First-principles data

the study of adsorption in HSE06 (starting from r²SCAN+rVV10's structures) run on BaC4O4 in I4/mcm, (100) surface finished: E_ads of CO (HSE06) = -0.65 eV
the study of adsorption in HSE06 (starting from r²SCAN's structures) run on MgZn3Se4 in P-43m, (100) surface finished: E_ads of CO (HSE06) = -0.09 eV
the study of adsorption in HSE06 (starting from r²SCAN's structures) run on AgGeSiP3 in Cm, (001) surface finished: E_ads of CO (HSE06) = -0.30 eV
the study of adsorption in HSE06 (starting from r²SCAN+rVV10's structures) run on S4N2 in P4_2nm, (100) surface finished: E_ads of CO (HSE06) = -0.02 eV
the study of adsorption in HSE06 (starting from r²SCAN's structures) run on LaCuOTe in P4/nmm, (102) surface finished: E_ads of CO (HSE06) = -0.36 eV
the study of adsorption in HSE06 (starting from r²SCAN's structures) run on Ag2CdGeSeS3 in Cm, (010) surface finished: E_ads of CO (HSE06) = -0.23 eV
the study of adsorption in HSE06 (starting from r²SCAN's structures) run on ScZrOs2 in Fm-3m, (110) surface finished: E_ads of CO (HSE06) = -3.028 eV
the study of adsorption in HSE06 (starting from r²SCAN's structures) run on Mo2Be3B2 in Cmmm, (010) surface (remark: on one of two sides that nearly tie) finished: E_ads of CO (HSE06) = -1.254 eV
the study of adsorption in HSE06 (starting from r²SCAN's structures) run on AgZn2AlSe4 in I-42m, (102) surface finished: E_ads of CO (HSE06) = -0.46 eV
the study of adsorption in HSE06 (starting from r²SCAN+rVV10's structures) run on Ag3InF7 in Cm, (100) surface finished: E_ads of CO (HSE06) = -0.42 eV
the study of adsorption in HSE06 (starting from r²SCAN's structures) run on B2 TiRu, (110) surface finished: E_ads of CO (HSE06) = -2.316 eV
the study of adsorption in HSE06 (starting from r²SCAN+rVV10's structures) run on NaGaTe2 in I4/mcm, (110) surface finished: E_ads of CO (HSE06) = -0.15 eV